Calculated properties

Formula  Space group  Theory  Remark  Formation enthalpy [eV/atom]
RhNi4  I4/m, No. 87  optB88-vdW  doubtful: it includes the strain energy of another functional's geometry  0.02